Calculated properties

scalar-relativistic CCSD(T) gives an isolated pair of neutral O and Co atoms (lowest electronic state found, relative to the separate atoms) (remark: not checked against measurements) an interaction energy (0.9 Å apart) of 37.21 eV, an interaction energy (1 Å apart) of 20.21 eV, an interaction energy (1.1 Å apart) of 9.631 eV, an interaction energy (1.2 Å apart) of 3.219 eV, an interaction energy (1.3 Å apart) of -0.375 eV and an interaction energy (1.4 Å apart) of -2.416 eV. scalar-relativistic Hartree-Fock predicts that the Te + Ba system (two neutral atoms in free space) (ΔE = E_pair − ΣE_atom, lowest electronic state identified) (remark: not checked against measurements) has an interaction energy (0.8 Å apart) of 816.7 eV, an interaction energy (0.9 Å apart) of 527.9 eV, an interaction energy (1 Å apart) of 347.8 eV, an interaction energy (1.1 Å apart) of 236.0 eV, an interaction energy (1.2 Å apart) of 164.6 eV and an interaction energy (1.3 Å apart) of 117.0 eV. scalar-relativistic ωB97M-V predicts that the O + V system (two neutral atoms in free space) (ΔE = E_pair − ΣE_atom, lowest electronic state identified) (remark: not checked against measurements) has an interaction energy (0.9 Å apart) of 33.76 eV, an interaction energy (1 Å apart) of 17.07 eV, an interaction energy (1.1 Å apart) of 6.918 eV, an interaction energy (1.2 Å apart) of 0.600 eV, an interaction energy (1.3 Å apart) of -3.170 eV and an interaction energy (1.4 Å apart) of -5.187 eV. scalar-relativistic r2SCAN gives the Zn + Cd system (two neutral atoms in free space) (ΔE = E_pair − ΣE_atom, lowest electronic state identified) (remark: not checked against measurements; the basis may hold a barely bound electron too tightly) an interaction energy (0.3 Å apart) of 8968.0 eV. scalar-relativistic CCSD(T) gives the Ne + Zn system (two neutral atoms in free space) (ΔE = E_pair − ΣE_atom, lowest electronic state identified) (remark: not checked against measurements) an interaction energy (0.15 Å apart) of 10107.4 eV, an interaction energy (0.2 Å apart) of 5764.8 eV, an interaction energy (0.25 Å apart) of 3661.8 eV, an interaction energy (0.3 Å apart) of 2441.4 eV, an interaction energy (0.35 Å apart) of 1640.7 eV and an interaction energy (0.4 Å apart) of 1134.0 eV. scalar-relativistic CCSD(T) gives the Sr + Os system (two neutral atoms in free space) (ΔE = E_pair − ΣE_atom, lowest electronic state identified) (remark: not checked against measurements) an interaction energy (0.6 Å apart) of 1771.4 eV, an interaction energy (0.7 Å apart) of 1015.0 eV, an interaction energy (0.8 Å apart) of 609.2 eV, an interaction energy (0.9 Å apart) of 370.8 eV and an interaction energy (1 Å apart) of 227.4 eV. scalar-relativistic CCSD(T) predicts that the Cl + Hf system (two neutral atoms in free space) (ΔE = E_pair − ΣE_atom, lowest electronic state identified) (remark: not checked against measurements; lacks spin-orbit coupling, which matters here) has an interaction energy (1 Å apart) of 130.0 eV, an interaction energy (1.1 Å apart) of 84.22 eV, an interaction energy (1.2 Å apart) of 55.33 eV, an interaction energy (1.3 Å apart) of 35.21 eV, an interaction energy (1.4 Å apart) of 21.78 eV and an interaction energy (1.5 Å apart) of 12.63 eV. scalar-relativistic ωB97M-V gives the O + Hg system (two neutral atoms in free space) (ΔE = E_pair − ΣE_atom, lowest electronic state identified) (remark: not checked against measurements) an interaction energy (1.1 Å apart) of 40.99 eV, an interaction energy (1.2 Å apart) of 24.13 eV, an interaction energy (1.3 Å apart) of 13.73 eV, an interaction energy (1.4 Å apart) of 7.430 eV, an interaction energy (1.5 Å apart) of 3.723 eV and an interaction energy (1.6 Å apart) of 1.635 eV. scalar-relativistic LDA predicts that the Sc + Sr system (two neutral atoms in free space) (ΔE = E_pair − ΣE_atom, lowest electronic state identified) (remark: not checked against measurements) has an interaction energy (0.6 Å apart) of 809.7 eV, an interaction energy (0.7 Å apart) of 501.0 eV, an interaction energy (0.8 Å apart) of 317.3 eV, an interaction energy (0.9 Å apart) of 202.0 eV, an interaction energy (1 Å apart) of 131.6 eV and an interaction energy (1.1 Å apart) of 87.87 eV. scalar-relativistic r2SCAN gives the K + Fe system (two neutral atoms in free space) (ΔE = E_pair − ΣE_atom, lowest electronic state identified) (remark: not checked against measurements) an interaction energy (1.8 Å apart) of 2.181 eV, an interaction energy (2 Å apart) of 0.807 eV, an interaction energy (2.2 Å apart) of 0.042 eV and an interaction energy (2.4 Å apart) of -0.413 eV. scalar-relativistic CCSD(T) gives a single gas-phase pair of neutral Kr atoms (ΔE = E_pair − ΣE_atom, lowest electronic state identified) (remark: the same calculation in r2SCAN missed its lab check on noble gases' repulsion below 80 eV) an interaction energy (1.2 Å apart) of 90.79 eV, an interaction energy (1.3 Å apart) of 64.90 eV, an interaction energy (1.4 Å apart) of 47.85 eV, an interaction energy (1.5 Å apart) of 36.34 eV, an interaction energy (1.6 Å apart) of 27.82 eV and an interaction energy (1.8 Å apart) of 15.73 eV. scalar-relativistic CCSD(T) gives the S + V system (two neutral atoms in free space) (ΔE = E_pair − ΣE_atom, lowest electronic state identified) (remark: not checked against measurements) an interaction energy (0.5 Å apart) of 793.3 eV, an interaction energy (0.6 Å apart) of 472.1 eV, an interaction energy (0.7 Å apart) of 296.0 eV, an interaction energy (0.8 Å apart) of 180.3 eV, an interaction energy (0.9 Å apart) of 108.0 eV and an interaction energy (1 Å apart) of 66.24 eV. scalar-relativistic ωB97M-V gives the Cs + Bi system (two neutral atoms in free space) (ΔE = E_pair − ΣE_atom, lowest electronic state identified) (remark: not checked against measurements) an interaction energy (0.9 Å apart) of 631.9 eV, an interaction energy (1 Å apart) of 406.4 eV and an interaction energy (1.1 Å apart) of 267.1 eV. scalar-relativistic Hartree-Fock gives the Ti + Kr system (two neutral atoms in free space) (ΔE = E_pair − ΣE_atom, lowest electronic state identified) (remark: not checked against measurements) an interaction energy (0.25 Å apart) of 8485.8 eV, an interaction energy (0.3 Å apart) of 5560.0 eV, an interaction energy (0.35 Å apart) of 3868.3 eV, an interaction energy (0.4 Å apart) of 2675.6 eV, an interaction energy (0.45 Å apart) of 1880.6 eV and an interaction energy (0.5 Å apart) of 1365.9 eV. scalar-relativistic CCSD(T) gives the B + Cs system (two neutral atoms in free space) (ΔE = E_pair − ΣE_atom, lowest electronic state identified) (remark: not checked against measurements) an interaction energy (0.6 Å apart) of 366.3 eV, an interaction energy (0.7 Å apart) of 226.4 eV, an interaction energy (0.8 Å apart) of 148.3 eV, an interaction energy (0.9 Å apart) of 100.4 eV, an interaction energy (1 Å apart) of 68.45 eV and an interaction energy (1.1 Å apart) of 46.21 eV. scalar-relativistic Hartree-Fock gives the Hf + Re system (two neutral atoms in free space) (ΔE = E_pair − ΣE_atom, lowest electronic state identified) (remark: not checked against measurements) an interaction energy (0.45 Å apart) of 7154.1 eV, an interaction energy (0.5 Å apart) of 5024.2 eV, an interaction energy (0.6 Å apart) of 2545.2 eV, an interaction energy (0.7 Å apart) of 1365.0 eV, an interaction energy (0.8 Å apart) of 769.6 eV and an interaction energy (0.9 Å apart) of 446.0 eV. scalar-relativistic r2SCAN predicts that an isolated pair of neutral Be and Zr atoms (lowest electronic state found, relative to the separate atoms) (remark: not checked against measurements) has an interaction energy (0.35 Å apart) of 994.8 eV, an interaction energy (0.4 Å apart) of 708.6 eV, an interaction energy (0.45 Å apart) of 514.5 eV, an interaction energy (0.5 Å apart) of 381.4 eV and an interaction energy (0.6 Å apart) of 222.7 eV. scalar-relativistic CCSD(T) predicts that the Al + S system (two neutral atoms in free space) (ΔE = E_pair − ΣE_atom, lowest electronic state identified) (remark: not checked against measurements) has an interaction energy (0.125 Å apart) of 10569.0 eV, an interaction energy (0.15 Å apart) of 7760.4 eV, an interaction energy (0.2 Å apart) of 4524.9 eV, an interaction energy (0.25 Å apart) of 2842.4 eV, an interaction energy (0.3 Å apart) of 1907.0 eV and an interaction energy (0.35 Å apart) of 1357.5 eV. scalar-relativistic r2SCAN predicts that an isolated pair of neutral Te and Hg atoms (lowest electronic state found, relative to the separate atoms) (remark: not checked against measurements) has an interaction energy (0.4 Å apart) of 8905.7 eV, an interaction energy (0.45 Å apart) of 6235.1 eV, an interaction energy (0.5 Å apart) of 4523.2 eV, an interaction energy (0.6 Å apart) of 2544.9 eV, an interaction energy (0.7 Å apart) of 1477.6 eV and an interaction energy (0.8 Å apart) of 889.7 eV. scalar-relativistic ωB97M-V predicts that the Te + Xe system (two neutral atoms in free space) (ΔE = E_pair − ΣE_atom, lowest electronic state identified) (remark: not checked against measurements) has an interaction energy (0.35 Å apart) of 10052.1 eV, an interaction energy (0.4 Å apart) of 7054.0 eV, an interaction energy (0.45 Å apart) of 5070.2 eV, an interaction energy (0.5 Å apart) of 3745.5 eV, an interaction energy (0.6 Å apart) of 2096.0 eV and an interaction energy (0.7 Å apart) of 1256.5 eV. scalar-relativistic r2SCAN predicts that the N + Mo system (two neutral atoms in free space) (ΔE = E_pair − ΣE_atom, lowest electronic state identified) (remark: not checked against measurements) has an interaction energy (0.45 Å apart) of 823.8 eV, an interaction energy (0.5 Å apart) of 611.9 eV, an interaction energy (0.6 Å apart) of 349.5 eV, an interaction energy (0.7 Å apart) of 199.6 eV, an interaction energy (0.8 Å apart) of 110.9 eV and an interaction energy (0.9 Å apart) of 60.52 eV. scalar-relativistic CCSD(T) predicts that an isolated pair of neutral Sb and Cs atoms (lowest electronic state found, relative to the separate atoms) (remark: not checked against measurements) has an interaction energy (1 Å apart) of 332.8 eV, an interaction energy (1.1 Å apart) of 221.2 eV, an interaction energy (1.2 Å apart) of 151.1 eV, an interaction energy (1.3 Å apart) of 105.4 eV, an interaction energy (1.4 Å apart) of 74.38 eV and an interaction energy (1.5 Å apart) of 52.62 eV. scalar-relativistic PBE0 gives an isolated pair of neutral Br and Sb atoms (lowest electronic state found, relative to the separate atoms) (remark: not checked against measurements) an interaction energy (0.3 Å apart) of 10560.4 eV, an interaction energy (0.35 Å apart) of 7188.5 eV, an interaction energy (0.4 Å apart) of 5055.3 eV, an interaction energy (0.45 Å apart) of 3560.4 eV, an interaction energy (0.5 Å apart) of 2586.2 eV and an interaction energy (0.6 Å apart) of 1474.7 eV. scalar-relativistic r2SCAN gives the Ne + Tl system (two neutral atoms in free space) (ΔE = E_pair − ΣE_atom, lowest electronic state identified) (remark: not checked against measurements; lacks spin-orbit coupling, which matters here) an interaction energy (0.9 Å apart) of 162.4 eV, an interaction energy (1 Å apart) of 105.4 eV, an interaction energy (1.1 Å apart) of 68.97 eV, an interaction energy (1.2 Å apart) of 44.61 eV, an interaction energy (1.3 Å apart) of 28.88 eV and an interaction energy (1.4 Å apart) of 18.83 eV. scalar-relativistic LDA predicts that an isolated pair of neutral Ba and Pb atoms (lowest electronic state found, relative to the separate atoms) (remark: not checked against measurements; lacks spin-orbit coupling, which matters here) has an interaction energy (2 Å apart) of 7.379 eV, an interaction energy (2.2 Å apart) of 2.496 eV, an interaction energy (2.4 Å apart) of 0.220 eV, an interaction energy (2.6 Å apart) of -0.813 eV and an interaction energy (2.8 Å apart) of -1.429 eV. scalar-relativistic MP2 gives the Se + Zr system (two neutral atoms in free space) (ΔE = E_pair − ΣE_atom, lowest electronic state identified) (remark: not checked against measurements) an interaction energy (0.4 Å apart) of 4022.7 eV, an interaction energy (0.45 Å apart) of 2900.3 eV, an interaction energy (0.5 Å apart) of 2150.4 eV, an interaction energy (0.6 Å apart) of 1140.2 eV, an interaction energy (0.7 Å apart) of 650.7 eV and an interaction energy (0.8 Å apart) of 399.3 eV. scalar-relativistic Hartree-Fock predicts that the Ca + Te system (two neutral atoms in free space) (ΔE = E_pair − ΣE_atom, lowest electronic state identified) (remark: not checked against measurements) has an interaction energy (2 Å apart) of 4.845 eV, an interaction energy (2.2 Å apart) of 1.389 eV and an interaction energy (2.4 Å apart) of -0.277 eV. scalar-relativistic MP2 gives the Li + Se system (two neutral atoms in free space) (ΔE = E_pair − ΣE_atom, lowest electronic state identified) (remark: not checked against measurements) an interaction energy (0.35 Å apart) of 602.7 eV, an interaction energy (0.4 Å apart) of 443.0 eV, an interaction energy (0.45 Å apart) of 331.4 eV, an interaction energy (0.5 Å apart) of 249.1 eV, an interaction energy (0.6 Å apart) of 142.5 eV and an interaction energy (0.7 Å apart) of 84.48 eV. scalar-relativistic CCSD(T) gives an isolated pair of neutral Os and Au atoms (lowest electronic state found, relative to the separate atoms) (remark: not checked against measurements; lacks spin-orbit coupling, which matters here) an interaction energy (1.2 Å apart) of 127.1 eV, an interaction energy (1.3 Å apart) of 80.66 eV, an interaction energy (1.4 Å apart) of 51.46 eV, an interaction energy (1.5 Å apart) of 32.78 eV, an interaction energy (1.6 Å apart) of 20.67 eV and an interaction energy (1.8 Å apart) of 7.337 eV. scalar-relativistic LDA gives the Be + Tl system (two neutral atoms in free space) (ΔE = E_pair − ΣE_atom, lowest electronic state identified) (remark: not checked against measurements) an interaction energy (0.45 Å apart) of 736.7 eV, an interaction energy (0.5 Å apart) of 546.4 eV and an interaction energy (0.6 Å apart) of 319.7 eV. scalar-relativistic ωB97M-V gives the Be + Al system (two neutral atoms in free space) (ΔE = E_pair − ΣE_atom, lowest electronic state identified) (remark: not checked against measurements) an interaction energy (0.6 Å apart) of 107.9 eV, an interaction energy (0.7 Å apart) of 67.34 eV, an interaction energy (0.8 Å apart) of 44.49 eV, an interaction energy (0.9 Å apart) of 31.07 eV, an interaction energy (1 Å apart) of 22.62 eV and an interaction energy (1.1 Å apart) of 16.88 eV. scalar-relativistic Hartree-Fock predicts that the Cl + Hg system (two neutral atoms in free space) (ΔE = E_pair − ΣE_atom, lowest electronic state identified) (remark: not checked against measurements) has an interaction energy (0.7 Å apart) of 649.1 eV, an interaction energy (0.8 Å apart) of 391.3 eV, an interaction energy (0.9 Å apart) of 240.5 eV, an interaction energy (1 Å apart) of 152.3 eV, an interaction energy (1.1 Å apart) of 99.03 eV and an interaction energy (1.2 Å apart) of 65.47 eV.